h-BN (P63/mmc), N on B's site next to a vacancy of B, at the measured lattice, charge 0, spin 1/2, about Cs symmetry, nucleus: B with 3 N at 1.39 to 1.47 Å, 1.39 Å from the atom with the most spin by DFT-HSE06 (remark: in a test radical the isotropic part was over 25% off the all-electron value) → isotropic component of the boron-11 hyperfine interaction -9.53 MHz, ¹¹B anisotropic hyperfine constant b (A∥ = a + 2b) 3.73 MHz